First-principles data

Compound	Space group	Functional	Result
tetragonal In5Mg3Ba2	P-4m2, tetragonal	r2SCAN	interband ε2 (3 eV) 13; interband ε2 (5 eV) 3.1
hexagonal Sn6Fe6Sc	P6/mmm, hexagonal	r2SCAN	interband ε2 (3 eV) 20; interband ε2 (5 eV) 11
V3Ru4Cu	R-3m	r2SCAN	interband ε2 (0.5 eV) 39; interband ε2 (0.75 eV) 59; interband ε2 (1 eV) 59; interband ε2 (1.25 eV) 66; interband ε2 (1.5 eV) 60; interband ε2 (2 eV) 47
tetragonal NdSb (neodymium monoantimonide)	P4/mmm, tetragonal	r2SCAN+rVV10	interband ε2 (0.5 eV) 38; interband ε2 (0.75 eV) 26; interband ε2 (1 eV) 22; interband ε2 (1.25 eV) 24; interband ε2 (1.5 eV) 16; interband ε2 (2 eV) 16